DFT results

DFT-r2SCAN gives SrLaReN4 (strontium lanthanum rhenium nitride) [P21/m, No. 11] a mean Bader effective charge QB of Sr of 1.59 e, a mean Bader effective charge QB of La of 1.95 e, a mean Bader effective charge QB of Re of 2.16 e and a mean Bader effective charge QB of N of -1.43 e.